First-principles data

Compound	Case	Theory	Remark	Result
OH/H-terminated Si(100)-(2×1) (one of each per dimer, all OH on the same side of the dimer row)	reaction Si-H* + RuCp2 → Si-Ru(C5H5)* + CpH (with further changes of bonds; RuCp2 = bis(cyclopentadienyl)ruthenium), in-plane cell area 1.18 nm², pressure of the gas 10 Pa	transition-state theory on HSE06-D3(BJ)//r2SCAN+rVV10	r2SCAN+rVV10 missed its lab check on sticking probabilities; other bonds change too	lg(r_net / s⁻¹) per site, competing pathways excluded, T = 150 °C -19.1; lg(r_net / s⁻¹) per site, competing pathways excluded, T = 250 °C -15.3; lg(r_net / s⁻¹) per site, competing pathways excluded, T = 350 °C -12.7; lg(r_net / s⁻¹) per site, competing pathways excluded, T = 450 °C -10.8
clean TiN(100) surface	reaction MoO2(acac)2 → MoO2(acac)* + acac* (MoO2(acac)2 = bis(acetylacetonato)dioxomolybdenum), A = 1.78 nm² per cell	RPBE//r2SCAN+rVV10	r2SCAN+rVV10 missed its lab check on barriers; a higher saddle may lie on the way; the saddle may be that of another motion	ETS − E(separated reactants) -1.26 eV
clean Cu(111)	(cyclopentadienyl)tris(dimethylamido)hafnium adsorbed on a full inhibitor layer of (dimethylamino)dimethyl(octyl)silane (bound by SiMe2(nOct)(NMe2) → SiC12H28N* + ½ H2; 1.3 per nm²), A = 1.48 nm² per cell	transition-state theory on r2SCAN+rVV10	not checked against measurements; with estimated vibrations	Arrhenius activation energy Ea,des for desorption of the intact molecule, T = 250 °C 0.65 eV; log10 of the pre-exponential for desorption of the adsorbed molecule without reaction, in s⁻¹, at 250 °C 19.1; lg(k_des/s⁻¹), molecular desorption, T = 150 °C 11.3; lg(k_des/s⁻¹), molecular desorption, T = 250 °C 12.8
clean Ru(0001)	reaction Co(CO)3(NO) → Co(CO)3(NO)* (between the inhibitors) at a full inhibitor layer of (dimethylamino)trimethylsilane (bound by SiMe3(NMe2) → SiC5H14N* + ½ H2; 1.9 per nm²), A = 1.57 nm² per cell	r2SCAN+rVV10	not checked against measurements; the inhibitors move aside, over an unknown barrier	energy of the adsorbed products relative to the separated reactants -3.63 eV
aminated monoclinic HfO2(001), with 3.8 bridging NH2 and 3.8 bridging OH per nm²	MoO2Cl2 adsorbed, 1.06 nm² cell	transition-state theory on HSE06-D3(BJ)//r2SCAN+rVV10	not checked against measurements; the slab has a lower form	Arrhenius activation energy Ea,des for desorption of the intact molecule, T = 250 °C 2.03 eV; lg(k_des/s⁻¹), molecular desorption, T = 150 °C -6.2; lg(k_des/s⁻¹), molecular desorption, T = 250 °C -1.6; lg(k_des/s⁻¹), molecular desorption, T = 350 °C 1.6; lg(k_des/s⁻¹), molecular desorption, T = 450 °C 3.8
amorphous SiO2 with 4.1 OH per nm²	tris(tert-butoxy)(hydroxy)silane adsorbed on a full inhibitor layer of (dimethylamino)trimethylsilane (bound by SiMe3(NMe2) + H* → SiC3H9* + C2H7N; 2.8 per nm²), less one molecule per cell,, 1.45 nm² cell	optB88-vdW//r2SCAN+rVV10	not checked against measurements; one patch of a glass that a learned potential made; the slab has a lower form	molecular adsorption energy, E(surface + molecule) − E(surface) − E(molecule) -1.30 eV
bare W(110)	reaction HfCl4 → HfCl3* + Cl* at a full inhibitor layer of 1-octanethiol (bound by OctSH → C8H17S* + ½ H2; 6.1 per nm²), less one molecule per cell,, 1.48 nm² cell, gas at 10 Pa	transition-state theory on rev-vdW-DF2//r2SCAN+rVV10	not checked against measurements; from a constrained structure, not a true saddle; the inhibitors move aside, over an unknown barrier; the product can fall back, so it assumes a further step that takes 1 s; the top may be a constrained point on the way into the layer; with estimated vibrations	lg(r_net / s⁻¹) per site, competing pathways excluded, T = 150 °C -13.9; lg(r_net / s⁻¹) per site, competing pathways excluded, T = 250 °C -13.5; lg(r_net / s⁻¹) per site, competing pathways excluded, T = 350 °C -13.6